First-principles data

GGA-PBE run on cubic KMnH3 [#221], magnetic moments reversed on every other (001) plane (remark: doubtful) finished: density of electronic states g(E) within roughly 0.4 eV on either side of the Fermi level = 0.251 states/eV per atom
GGA-PBEsol run on Pd7Ge2Si2 [P3m1] finished: density of electronic states g(E) within roughly 0.4 eV on either side of the Fermi level = 0.328 states/eV per atom
r²SCAN+rVV10 run on TiW2NbS8 [P3m1], +2% biaxial strain in the (0001) plane finished: density of electronic states g(E) within roughly 0.4 eV on either side of the Fermi level = 0.285 states/eV per atom
optB88-vdW run on monoclinic TiSn2PtS8 [#10], uniaxially strained by -0.75% along [100] finished: density of electronic states g(E) within roughly 0.4 eV on either side of the Fermi level = 0.169 states/eV per atom
GGA-PBE run on monoclinic TaNbC [#11] finished: density of electronic states g(E) within roughly 0.4 eV on either side of the Fermi level = 0.387 states/eV per atom, energy relative to the ordered Pm structure = 1.300 meV per atom
GGA-PBE run on tetragonal ZrNbCN [#123], ordering with P4/mmm symmetry, 67% of pairs unlike finished: density of electronic states g(E) within roughly 0.4 eV on either side of the Fermi level = 0.375 states/eV per atom, energy per atom referenced to the P4mm-ordered phase with 17% unlike pairs = 28.75 meV per atom
GFN1-xTB (tight binding) run on trigonal Zr2SSe3 [#156] (remark: doubtful: it relaxed to a cell whose proportions differ from the given one's by over 8%) finished: density of electronic states g(E) within roughly 0.4 eV on either side of the Fermi level = 0.614 states/eV per atom, Voigt–Reuss–Hill shear modulus = 14.70 GPa, E_VRH = 40.02 GPa, single-crystal elastic constant C11 = 104.3 GPa, single-crystal elastic constant C12 = 46.58 GPa, single-crystal elastic constant C13 = 20.27 GPa
WC run on hexagonal TiZn2 [#194], lattice fixed to that of TiMn2 finished: density of electronic states g(E) within roughly 0.4 eV on either side of the Fermi level = 0.669 states/eV per atom, spin polarization P close to the Fermi level = -16.99 %, largest local magnetic moment (spin contribution) = 0.820 Bohr magnetons
GGA-PBE run on Hf6ZrC7 [R-3m] finished: density of electronic states g(E) within roughly 0.4 eV on either side of the Fermi level = 0.151 states/eV per atom
GGA-PBE run on trigonal HfZrTi2Nb2N6 [#156] finished: density of electronic states g(E) within roughly 0.4 eV on either side of the Fermi level = 0.387 states/eV per atom
GGA-PBE run on hexagonal LuLaRu6Si4 [#191] (remark: doubtful) finished: density of electronic states g(E) within roughly 0.4 eV on either side of the Fermi level = 0.843 states/eV per atom
GGA-PBEsol run on orthorhombic MgAl3B8 [#47], +3.6% biaxial strain in (001), no Poisson relaxation finished: density of electronic states g(E) within roughly 0.4 eV on either side of the Fermi level = 0.124 states/eV per atom, strain-induced change in total energy = 31.32 meV per atom, mean in-plane normal stress in the tension-positive convention = 14.79 GPa
GGA-PBEsol run on cubic MnS2 (manganese disulfide) [#227], uniaxially strained by -0.75% along [111] finished: density of electronic states g(E) within roughly 0.4 eV on either side of the Fermi level = 0.400 states/eV per atom, spin polarization P close to the Fermi level = -9.24 %, largest local magnetic moment (spin contribution) = 2.621 Bohr magnetons, strain-induced change in total energy = 0.198 meV per atom, axial stress under uniaxial loading (tensile positive) = -0.478 GPa [experimental value: unstrained MnS2 (Pa-3): ordered moment = 5 μB (for Mn, 4.2 K)]
GGA-PBEsol run on Pb3Ru2O7 [I4/mmm] finished: density of electronic states g(E) within roughly 0.4 eV on either side of the Fermi level = 0.546 states/eV per atom, spin polarization P close to the Fermi level = 1.32 %
r2SCAN meta-GGA run on NbSi7C8 [P3m1] finished: density of electronic states g(E) within roughly 0.4 eV on either side of the Fermi level = 0.118 states/eV per atom
GFN1-xTB (tight binding) run on rhombohedral Si7C6Ge [#160], at a pressure of 8 GPa finished: density of electronic states g(E) within roughly 0.4 eV on either side of the Fermi level = 0.167 states/eV per atom